Computed values

Calculations on TiSi3O8 in C2 with DFT (PBE) (remark: doubtful) yield a mean electron effective mass of 4.96 m_e. With SCAN, we obtain for CaH4Mg in P21/m, monoclinic (-0.75% equibiaxial strain in (010)) a calculated smallest direct gap of 3.569 eV. With non-SCC DFTB (tight binding), we obtain for w-boron nitride (-3% equibiaxial strain in (10-10)) a lowest optical phonon at the zone centre (negative if imaginary) of 479.3 cm⁻¹. Calculations on a two-dimensional (2D) nanosheet of Br6PbTi (+3.2% uniaxial strain along the shortest lattice vector) with DFT-LDA yield an electron affinity of 5.38 eV.